Calculated properties

* NbPdSi (Pnma): optB88-vdW D(E) averaged from about 0.4 eV below to about 0.4 eV above E$_F$ 0.574 states/eV per atom
* Mg2Mo3O8 (P63mc), Zr substituting for Mg (4-fold site), 1 in 4: BEEF-vdW (remark: doubtful: this method may have relaxed the cell to another structure than the given one) substitutional energy 0.11 eV